Simulation summary

Crystal; Space group; Case; Theory; Remark; Result
Ru2CoPdSi8; R3m, no. 160; -; MACE-MPA-0 (machine-learned potential); without LO-TO splitting; highest Γ-point phonon frequency 361 cm^-1
CoBi2GeO6; R3, no. 146; -; DFT-LDA; -; magnetization M 0.30 μ_B/atom
PtS2; -; sheet, using the PtSe2 cell parameters; GGA-PBEsol; -; electron affinity 4.83 eV
MoReS4; -; sheet, uniaxial ε = -0.5% along the shortest lattice translation; GGA-PBEsol; -; "mean density of states in a window of roughly ±0.2 eV centred on EF 0.476 states/eV per atom; energy difference ΔE with respect to the unstrained lattice 0.231 meV per atom; uniaxial membrane stress (negative in compression) -0.556 N/m"